At the MACE-MPA-0 (machine-learned potential) level, a Ge-on-Sn substitution (Ge_{Sn}) in orthorhombic SnZnCrSe4 in Imma, No. 74 (substitution level 1/4) shows an energy of substitution of 0.16 eV. According to r²SCAN+SOC, an Au-on-Ag substitution (Au_{Ag}) (site 2 of 2) in hexagonal MgAg6Bi in P-6m2, No. 187 (substitution level 1/18) (remark: doubtful: it includes the strain energy of another functional's geometry) has an energy of substitution of -0.32 eV. According to HSE06 hybrid DFT, an Ir-on-Pt substitution (Ir_{Pt}) (site 2 of 4) in tetragonal Pt9Sn2Sb in P4/mmm, No. 123 (substitution level 1/18) has an energy of substitution of 0.59 eV. According to r2SCAN meta-GGA, a P-on-O substitution (P_{O}) (site 3 of 7) in monoclinic Al2Ti2GeO9 in C2/m, No. 12 (substitution level 1/18) has an energy of substitution of 4.73 eV. According to GGA-PBEsol, a Ga-on-As substitution (Ga_{As}) (8-fold site) in tetragonal V3As2 in P4/m, No. 83 (substitution level 1/16) has an energy of substitution of 0.97 eV. According to SG4, a Ta-on-Y substitution (Ta_{Y}) (site 2 of 2) in tetragonal Y3Pd12In in P4/mmm, No. 123 (substitution level 1/6) (remark: doubtful: it includes the strain energy of another functional's geometry) has an energy of substitution of 0.67 eV. According to GGA-PBEsol, a Mg-on-Cd substitution (Mg_{Cd}) (site 2 of 2) in monoclinic Cd3Hg2Se5 in Cm, No. 8 (substitution level 1/9) has an energy of substitution of -1.23 eV. At the GGA-PBEsol level, a F-on-Cl substitution (F_{Cl}) (1-fold site) in monoclinic Rb2PdHg2Cl8 in C2/m, No. 12 (substitution level 1/16) shows an energy of substitution of -1.02 eV. At the PET-OMat-S (machine-learned potential) level, Fe substituting for Pt in Rb2PtTe2 in C2/m (1 in 7) shows an energy of substitution of 1.50 eV. According to GGA-PBEsol, an Au-on-Pd substitution (Au_{Pd}) (site 1 of 3) in tetragonal PtPd5Ag4 in P4/mmm, No. 123 (substitution level 1/20) has an energy of substitution of -0.20 eV. At the MS-B86bl level, a Cr-on-vanadium substitution (Cr_{V}) (next to 4 Se and 2 Te) in monoclinic Mo2V2Se7Te in Cm, No. 8 (substitution level 1/4) (remark: doubtful: it includes the strain energy of another functional's geometry) shows an energy of substitution of 0.96 eV. At the HSE06 hybrid DFT level, Se substituting for Ta in M-type GdTaO4 in C2/c (1 in 4) (remark: doubtful: it includes the strain energy of another functional's geometry) shows an energy of substitution of 9.52 eV. At the GGA-PBEsol level, a Ge-on-Zn substitution (Ge_{Zn}) (site 1 of 8) in trigonal ZnS in P3m1, No. 156 (substitution level 1/24) shows an energy of substitution of 2.25 eV. At the r2SCAN meta-GGA level, a N-on-C substitution (N_{C}) (next to 3 Nb and 3 V) in trigonal TaNb4VC3 in P3m1, No. 156 (substitution level 1/12) shows an energy of substitution of -1.26 eV. At the GGA-PBEsol level, an Au-on-Ag substitution (Au_{Ag}) in orthorhombic TiMo5IrAg in Pmm2, No. 25 (substitution level 1/4) shows an energy of substitution of -0.96 eV. According to r2SCAN meta-GGA, a Sb-on-Ti substitution (Sb_{Ti}) in orthorhombic TiSnS2Se2 in Imm2, No. 44 (substitution level 1/6) has an energy of substitution of 3.34 eV.